DFT results

## the reaction ZnCl* → Zn* + Cl* on Ru(0001)
rev-vdW-DF2 results
remark: this method puts whole depositions too far uphill
reaction energy relative to isolated adsorbed species, without coadsorbate interactions: -0.64 eV

## amorphous Al2O3 surface bearing 7.2 OH groups per nm², reaction MoCl5 → MoCl4* + Cl* at a full inhibitor layer of 1,2,4-triazole (bound by triazole + OH* → C2H2N3* + H2O; 2.7 per nm²), 1.11 nm² supercell
optB88-vdW//r2SCAN+rVV10 results
remark: not checked against measurements; one patch of a glass that a learned potential made; the slab has a lower form
ΔE, separated reactants → adsorbed products: -1.71 eV